DFT results

When migration of the Ar interstitial in TiSi2 in Cmcm (Ar replacing Si by kick-out, maximum-energy transition state for migration along [001], coordination of Ar: 2 Ti + 8 Si, host Si shifted off lattice sites) is calculated with r2SCAN, the shortest argon-titanium distance is 2.43 angstrom, the shortest argon-silicon distance is 2.55 angstrom and the off-center displacement of Ar from the vacancy at the nearest ideal Si site is 0.92 angstrom.